DFT results

crystal  symmetry  functional  vibrational free energy (50 K) [meV/atom]  vibrational free energy (100 K) [meV/atom]  vibrational free energy (200 K) [meV/atom]  vibrational free energy (298 K) [meV/atom]  vibrational free energy (600 K) [meV/atom]  vibrational free energy (1000 K) [meV/atom]
La3AlO6  Cmc21  r²SCAN  59  57  46  27  -69  -253
Y6MnSn2S14  P3  r²SCAN  36  33  16  -11  -136  -361
B2 YIn  -  r²SCAN  18  11  -17  -58  -226  -510
La2SnO2S3  Pnma  r²SCAN  41  38  22  -4  -124  -342
BaGaTeO6  P-31c  r²SCAN  61  58  46  26  -72  -258
Nb2MoO6  P2/c  r2SCAN+U  68  67  59  45  -37  -199
BaAl2O4  Ama2  r²SCAN  77  75  64  47  -39  -207
ZnCoON  P4/nmm  r²SCAN  61  60  50  32  -59  -235
LiAg3Ir2O6  C2/m  r²SCAN  56  53  40  18  -86  -281
Sr3Mg2Cu2P4  P-3m1  r²SCAN  35  32  16  -11  -136  -360
Gd7YO12  I212121  r²SCAN  54  52  41  21  -77  -265
BiTaO4  Pnna  r²SCAN  61  58  46  26  -72  -259